{"compound": "a shorted capacitor of wurtzite AlN (0001) between V(110) electrodes", "system": "8 cation planes thick, bcc V strained to fit the film, abrupt single-domain model, at the interface that the polarization points away from", "method": "r2SCAN+rVV10", "remark": "not checked against measurements", "areal density of contacts from the film's N to the electrode's V [per nm²]": 24.0, "shortest length of contacts from the film's N to the electrode's V [Å]": 1.97, "mean length of contacts from the film's N to the electrode's V [Å]": 2.26, "areal density of contacts from the film's Al to the electrode's V [per nm²]": 31.5, "shortest length of contacts from the film's Al to the electrode's V [Å]": 2.63, "mean length of contacts from the film's Al to the electrode's V [Å]": 2.94}